DFT results

Task: estimate the harmonic transition-state theory on rev-vdW-DF2 result for the reaction Ir(CH2CHCH2)3* → Ir(CH2CHCH2)2(CH2CHCH)* + H* on Ir(211) precovered with 2.2 CH2CHCH2 per nm² (1.82 nm² cell) (remark: this method missed its lab check on clean surfaces' barriers; may be too fast, as any rise to the separated fragments isn't counted).
Answer: log10(kf/s⁻¹) at 200 °C 11.7, log10(kf/s⁻¹) at 300 °C 12.0, log10(kf/s⁻¹) at 400 °C 12.2 and log₁₀ of the reaction probability per gas-surface collision at 300 °C, without blocking by the layer 0.0